Simulation summary

| Crystal | System | Functional | Remark | Result |
|---|---|---|---|---|
| hydroxylated monoclinic HfO2(-111) surface (2.3 terminal OH/nm², 2.3 bridging OH/nm²) | Hf atom (bonded to 10 C and 2 Cl, and to O of the surface) of intact adsorbed HfCp2Cl2, coverage 0.76 per nm² | HSE06 ΔSCF on r2SCAN+rVV10 geometries | not checked against measurements; less sure for a transition metal in a compound | core-level Hf 4f7/2 binding-energy shift (relative to Hf bonded to 2 Cl and 10 C in gaseous HfCp2Cl2) -0.52 eV |
| a-InGaZnO (In:Ga:Zn = 10:1:1) | O atom (bonded to 3 In and 1 Ga; 3.26 Å from the defect) at an O vacancy (charge 0; the missing O was bonded to 4 In; nearest metals In at 1.8 Å, In at 2.0 Å, In at 2.4 Å, In at 2.7 Å and In at 3.9 Å) | HSE06 on r2SCAN geometries | such values missed their lab check; a learned potential made the glass | ¹⁷O quadrupole coupling constant (C_Q) -2.43 MHz |
| the gas-phase abstraction Ru(cod)(CO)3 + NH2 → Ru(cyclo[CH2CH2CHCHCH2CHCHCH])(CO)3 + NH3 | cod: 1,5-cyclooctadiene | ωB97X-D3(BJ) | - | Hirshfeld charge of Ru in the first product 0.29 e; newly formed N–H bond distance in product 2 1.01 Å; Mayer bond order (MBO) of the newly formed N–H bond in the second product 1.00; q_Hirshfeld(N) in product 2 -0.33 e |
| fluorinated MgO(111), 13.1/nm² bridging F, 4.4/nm² adsorbed HF | 0.92 nm² cell | RPBE//r2SCAN+rVV10 | a rebuilt layer, which a real surface needn't reach | change in the vacuum level from the unmodified surface, with potentials aligned deep in the slab -0.86 eV |